[PBE0-D3(BJ)/SMD//B3LYP-D4] Si nitride Si-N bond cleavage by H2F3⁻ (Si(NH2)F2-NHSiH3 cluster, aqueous phase), 3 extra explicit H2O, [etchant] = 1 M, associative pathway (remark: this method missed its lab check; the change with temperature is unreliable; another path, with a much lower barrier, may be taken instead; ωB97M-V's Si-N barriers are far below those from measured etch rates): log10(k_Eyring/s⁻¹) per bond at 80 °C with 1 mol/L etchant = 5.8
[transition-state theory with Eckart tunneling on ωB97M-V//ωB97X-D3(BJ)] gas-phase silyl group transfer between SiH3N(CH3)2 and Si2Cl6 producing SiH3SiCl3 and SiCl3N(CH3)2 (remark: not checked against measurements): log10 of the high-pressure-limit rate constant (cm³ molecule⁻¹ s⁻¹) at 100 °C = -32.5, log10 of the high-pressure-limit rate constant (cm³ molecule⁻¹ s⁻¹) at 200 °C = -29.1, log10 of the high-pressure-limit rate constant (cm³ molecule⁻¹ s⁻¹) at 300 °C = -26.9, log10 of the high-pressure-limit rate constant (cm³ molecule⁻¹ s⁻¹) at 400 °C = -25.3